DFT results

With DFT-r2SCAN, we obtain for Ir on Zr's site in monoclinic ZrO2 in P21/c a net atomic charge of Ir from Bader analysis, defect charge state +3 of 2.35 e, a net atomic charge of Ir from Bader analysis, defect charge state +2 of 2.29 e, a net atomic charge of Ir from Bader analysis, defect charge state 0 of 1.82 e, a net atomic charge of Ir from Bader analysis, defect charge state -1 of 1.47 e and a net atomic charge of Ir from Bader analysis, defect charge state -3 of 0.63 e. With DFT-r2SCAN, we obtain for Ir on Hf's site in monoclinic HfO2 in P21/c a net atomic charge of Ir from Bader analysis, defect charge state +3 of 2.32 e, a net atomic charge of Ir from Bader analysis, defect charge state 0 of 1.81 e, a net atomic charge of Ir from Bader analysis, defect charge state -1 of 1.45 e and a net atomic charge of Ir from Bader analysis, defect charge state -3 of 0.58 e. With DFT-r2SCAN, we obtain for an Ir-on-Ge substitution in GeSi₃ in P-4m2, No. 115 (an ordered alloy) (remark: may be far off, from a poor partition) a net atomic charge of Ir from Bader analysis, defect charge state +1 of -1.95 e, a net atomic charge of Ir from Bader analysis, defect charge state 0 of -2.13 e and a net atomic charge of Ir from Bader analysis, defect charge state -1 of -2.18 e. Calculations on the added Ir atom (originally bonded to 3 Ir) carrying 2 Cl on (111) surface of iridium with one adatom (1.59 nm² cell) with r2SCAN+rVV10 (remark: a state may be metastable) yield a Bader atomic charge of Ir of 0.34 e, a total net charge on the ligands (Bader) of -0.77 e, an outward relaxation of the Ir atom of 0.10 angstrom, a length of the shortest bond between Ir and a surface atom of 2.49 angstrom and a number of remaining Ir–surface bonds of 3. With DFT-r2SCAN, we obtain for an Ir-on-Al substitution in InAl₇N₈ in Cm, No. 8 (an ordered alloy, on the 4b site with 4 N neighbours at a mean 1.90 Å) a net atomic charge of Ir from Bader analysis, defect charge state +2 of 1.30 e, a net atomic charge of Ir from Bader analysis, defect charge state +1 of 1.06 e and a net atomic charge of Ir from Bader analysis, defect charge state 0 of 0.79 e. Calculations on an Ir-on-Mo substitution in molybdenite (MoS₂) in P6₃/mmc, No. 194 with r2SCAN+rVV10 yield a net atomic charge of Ir from Bader analysis, defect charge state +1 of 0.39 e, a net atomic charge of Ir from Bader analysis, defect charge state 0 of 0.41 e and a net atomic charge of Ir from Bader analysis, defect charge state -1 of 0.30 e.